{"compound": "rhombohedral F6InY", "space_group": "R-3", "method": "r2SCAN+rVV10", "hole mass in the heaviest direction [mₑ]": 13.87, "holes' distance to the next band at their edge [eV]": 0.09, "electrons' least distance to the next band, among the states near their edge [eV]": 2.73, "holes' least distance to the next band, among the states near their edge [eV]": 0.00, "distance from the electrons' edge to the other spin's [eV]": 0.00, "distance from the holes' edge to the other spin's [eV]": 0.00}
{"compound": "monoclinic B2O6Pb3", "space_group": "C2/m", "method": "DFT-r2SCAN", "hole mass in the heaviest direction [mₑ]": 5.48, "holes' distance to the next band at their edge [eV]": 0.82, "electrons' least distance to the next band, among the states near their edge [eV]": 0.41, "holes' least distance to the next band, among the states near their edge [eV]": 0.48, "distance from the electrons' edge to the other spin's [eV]": 0.00, "distance from the holes' edge to the other spin's [eV]": 0.00}